DFT results

Calculations on Ag2Se(100) [P212121] (9.0 Å thick layer) with DFT-LDA (remark: doubtful: it includes the strain energy of another functional's geometry) yield a surface energy per unit area of 0.55 J/m².

Calculations on an isolated sheet of Hf4S3Se5 [Cm] (1-layer slab) with optB88-vdW (remark: doubtful) yield an IP of 5.83 eV.

Calculations on ZrTiO4(010) [Pc] (5.0 Å thick layer) with DFT (PBEsol) yield an electron affinity of 4.41 eV.

With DFT (PBEsol), we obtain for HfTaC2(110) [P4/mmm] (6.8 Å thick layer) a surface energy per unit area of 1.80 J/m².

With HSE06@PBE, we obtain for rock-salt MgSe(001) [Fm-3m] (10.9 Å thick layer) a computed minimum vertical band gap of 3.272 eV. In experiments on bulk MgSe (zinc blende, F-43m), the band gap is 4.05 eV (300 K).

Calculations on Ga3Al9O16N2 [P1] (dopants far apart) with DFT (PBEsol) yield a total spin moment ms of the cell of 2 μB, a largest single-site spin moment (m_max) of 0.566 μB and a defect pairing energy (negative when pairing is favourable) of 0.063 eV.

Calculations on Pb4S2SeTe(11-20) [R3m] (6.6 Å thick layer) with BLYP yield an IP of 4.26 eV.

With PBE+D3, we obtain for α-MgH2(001) [P42/mnm] (15.0 Å thick layer) an electron affinity of 1.87 eV.

With DFT (PBEsol), we obtain for CdIn3(0001) [P63/mmc] (8.1 Å thick layer) (remark: doubtful) a density of states at the Fermi level of 0.668 states/eV per atom.

With MACE-MPA-0 (machine-learned potential), we obtain for HfWO4 [Cmmm] (remark: doubtful: it relaxed to a cell whose proportions differ from the given one's by over 8%) a cell volume per atom of 12.7 A^3/atom.

Calculations on the neutral point defect Vac_S (site 3 of 3) in TiS3 [P21/m] (biaxially strained by -1% in the (001) plane, cell of 32 atoms) with PBE+D3(BJ) yield a displacement d_max of the most displaced host atom of 0.973 Å.

With r2SCAN meta-GGA, we obtain for a neutral Te vacancy (next to 2 Hg and 4 Pb) in Pb3HgSeTe3 [Amm2] (32-atom cell) an average displacement of first-nearest-neighbor atoms away from the defect site of 0.286 Å and a displacement d_max of the most displaced host atom of 0.946 Å.

Calculations on the point defect Sn_Sb in pyrite-type PtSb2 [Pa-3] (substitution level 1/16) with r2SCAN meta-GGA (remark: doubtful: it includes the strain energy of another functional's geometry) yield an energy of substitution of 0.31 eV.

With DFT (PBE), we obtain for Al2PAs [R3m] a cell volume per atom of 22.2 A^3/atom.

With DFT (PBE), we obtain for the neutral point defect Vac_Sc (site 2 of 2) in Sc2InGaO6 [R3] (40-atom supercell, referenced to the pure elements) (remark: doubtful: it includes the strain energy of another functional's geometry) an E_form of 13.33 eV.

With DFT (PBEsol), we obtain for Se substituting for Te in a sheet of HfSiTe (under +0.5% of biaxial strain in its plane, 1 in 8) (remark: doubtful) a work function of 4.64 eV.